Simulation summary

Task: estimate the DFT-r2SCAN result for TaTi7N4 [Immm] (near pair).
Answer: closest separation of the Ta atom pair 2.924 Å

Q: What does DFT-r2SCAN give for Nb4TaIr11 [Ama2] (far pair)?
A: The closest separation of the Ta atom pair is 4.815 Å.

Q: What does DFT-r2SCAN give for Pd8TaIn7 [Cmmm] (intermediate defect pair)?
A: The closest separation of the Ta atom pair is 4.680 Å.

Task: estimate the DFT-r2SCAN result for Ti9Ta2Pd16 [Fmm2] (well-separated dopants).
Answer: closest separation of the Ta atom pair 3.812 Å